Computed values

CaAlAs [P3m1], (11-20) surface, 9.9 Å film; DFT (r2SCAN) (remark: doubtful: it includes the strain energy of another functional's geometry); surface energy σ: 0.76 J m-2
ZnMgO2 [P3m1], (11-20) surface plane, 4.9 Å film; revPBE; ionization energy: 5.58 eV
Ti4C3N [R-3m], neutral nitrogen-site vacancy (VN), 32-atom cell, from the pure elements; DFT (r2SCAN) (remark: doubtful: it includes the strain energy of another functional's geometry); formation energy E_f: 3.16 eV
TlNi2S2 [I4/mmm]; DFT (LDA); density of states within about 0.2 eV of the Fermi energy: 0.885 states/eV per atom
InAlN2 [R3m], (11-20) surface, 9.9 Å film; DFT (LDA); ionization energy: 5.48 eV
InGaSSe [Cm]; PBE+D3(BJ); average interlayer spacing: 8.014 Å
InAl3N4 [P-43m], tin-on-indium substitution (SnIn), 1 in 4; DFT (r2SCAN) (remark: doubtful); net spin magnetization integrated over the cell: 0.312 μ_B; max. atomic spin moment ms: 0.016 μ_B
beta-Ge3N4, neutral germanium-site vacancy (VGe), 28-atom cell; MS2; net spin magnetization integrated over the cell: 4 μ_B; max. atomic spin moment ms: 0.620 μ_B